Formula; System; Method; Remark; Result
a-HfO2 functionalized with OH at 6.7 groups/nm²; "surface O atom (bonded to H and Hf, and to In of the adsorbate; 2.1 Å below the adsorbate-free surface's top heavy atom; one of 2 alike) beside intact adsorbed InCl3, θ = 0.84 nm⁻²"; r2SCAN ΔSCF on r2SCAN+rVV10 geometries; "its lab check passed, but had no case like this; one small patch, and a learned potential made the glass"; "O 1s binding energy (referenced to the vacuum level of the adsorbate-free surface, calibrated to one measured line) 536.20 eV; O 1s binding energy shift relative to the substrate peak 1.85 eV; O 1s initial-state shift vs. the substrate line 0.97 eV; O 1s XPS shift due to final-state effects, measured from the substrate's own peak 0.88 eV"
SiO2(101) (α-cristobalite, 4.9 single silanols/nm²); band of the torsion of OH bonded to Si (one mode per cell) at the reacting site after the step Mg-O-H* + HfCl4 → Mg-O-HfCl3* + HCl (earlier: MgCp2 binds at O-H and loses Cp as CpH, then H2O replaces the grafted group's Cp with OH, releasing CpH), simulation cell of 1.6 nm²; PBEsol; "such values missed their lab check in r2SCAN+rVV10; the product may have lower forms; less sure, as it couples to atoms that were held"; harmonic vibrational wavenumber ν̃ 481 cm-1
AlH3(N(CH3)3) adsorbed on Al-terminated RuAl(100) precovered with 2.5 (EtCp) per nm²; A = 1.61 nm²; rev-vdW-DF2; "this method missed its lab check on clean surfaces; the layer rearranges into a higher form than its reference, and a lower one may exist; the search may have missed a lower arrangement of the layer; the clean surface's cell may differ in width"; change in E_ads with respect to the pristine surface (positive = less strongly bound) 0.66 eV
β-Ga2O3; Ca-C pair (Ca(Ga)–C(O)), charge 0, spin 1/2, on the O site with 3 Ga at a mean 1.91 Å and the Ga site with 6 O at a mean 2.00 Å, about C1 symmetry, nucleus: Ga with 5 O at 1.99 to 2.08 Å and 1 C at 2.06 Å, 2.06 Å from the atom with the most spin; r2SCAN on HSE06 geometries; "the isotropic part lacks core polarization; in a test radical the isotropic part was over 25% off the all-electron value"; "⁶⁹Ga isotropic hyperfine coupling -69.1 MHz; dipolar hyperfine coupling T(⁶⁹Ga) (A∥ = A_iso + 2T) 5.63 MHz"
aqueous H2O2/F⁻ oxidation of the Ge-Si bond in a Ge(SiH3)2(OH)-SiH3 cluster representing SiGe; 1 mol dm⁻³ preassociated etchant, 3 further water molecules treated explicitly, oxidation in more than one elementary step; ωB97M-V/SMD//B3LYP-D4; "this method missed its lab check; the change with temperature is unreliable; ωB97M-V's barriers for Ge and SiGe are far above those from measured etch rates"; "Gibbs free energy barrier at 80 °C (largest rise from the reactants or any preceding minimum) 79.5 kJ/mol; decadic logarithm of the Eyring–Polanyi rate per bond in s⁻¹ at 80 °C with the pre-formed etchant complex at 1 mol dm⁻³ 1.1"
the transition state of the gas-phase protolysis MoCp2Cl2 + HCl → MoCpCl3 + CpH; singlet path; ωB97X-D3(BJ); spin-contaminated; "H-C distance (forming bond) 1.49 Å; Mayer bond order of the forming H-C bond 0.33"
Si(100)-(2×1):H (one H per dimer atom); "reaction Si-H* + Cu(hfac)(vtms) → Si-Cu(vtms)* + Hhfac (ligand exchange on a hydrogen-ended surface; vtms = vinyltrimethylsilane), simulation cell of area 1.18 nm²"; r2SCAN+rVV10; -; new Cu-Si bond length in the product 2.24 Å
cleavage of the Ga–O bond of [Ga(OH)3-OSi(OH)3]⁻ (a cluster model for gallium silicate) by HF2⁻ in water; 3 additional explicit waters, etchant concentration 1 mol/L, via initial coordination of the entering group to the metal; LC-ωPBE-D3(BJ)/SMD//B3LYP-D4; "this method missed its lab check; the change with temperature is unreliable; continuum solvation is poor at so high a charge; the metal has fewer neighbors than in many solids, so may react far more easily than its film; the metal may hold too few waters; ωB97M-V's barriers on metals are below measured ones; forms with a further bridge, which can be much lower, were left out"; log10 of the Eyring rate constant per bond (s⁻¹) at 80 °C and 1 M etchant 5.8
clean GaN(10-10); ordered monolayer of the thiol C7H8S (R-SH → RS* + H*, R = benzyl, H* on a surface anion); rev-vdW-DF2; this kind of calculation missed its lab check; packing density with the lowest energy per molecule among 2.43, 3.04 and 4.06 2.43 molecules/nm²
elementary step CH3CH2I(ad) → CH2CH2I(ad) + H(ad) on acac-modified Ru(0001) (ligand density 2.5 nm⁻²); 1.59 nm² cell, acac: acetylacetonate; harmonic transition-state theory on r2SCAN+rVV10//rev-vdW-DF2; "the same calculation in rev-vdW-DF2 missed its lab check on clean surfaces' barriers; an adsorbed state may be short-lived; the barrier may be too high, as the path starts above the reactants' lowest state"; log10 k_b (s⁻¹ per site, unit coverages) at 300 °C 2.4
ZrO2:(Y,H) in the polar Pca2₁ phase, 3.12% cation-site Y and 1.56% anion-site H; cell and ions relaxed to zero stress, single Zr31YO63H SQS cell; LDA; not checked against measurements; average high-frequency dielectric constant ε_∞ 5.48
rocksalt MgO; vacancy-Sc pair (Va(Mg)–Sc(Mg)), charge +1, spin 1, about C2v symmetry, nucleus: Sc with 6 O at 2.04 to 2.18 Å, part of the defect, 4.6 Å from the atom with the most spin; HSE06; "transition-metal guests' couplings missed their lab check; HSE06, which gave the structure, may spread the hole too far"; "smallest-magnitude principal value of the ⁴⁵Sc hyperfine tensor -0.13 MHz; intermediate-magnitude principal value of the ⁴⁵Sc hyperfine tensor 0.17 MHz; eigenvalue of the hyperfine matrix A(⁴⁵Sc) with the largest absolute value -0.33 MHz; core-polarization contribution to the ⁴⁵Sc isotropic hyperfine coupling constant 0.04 MHz"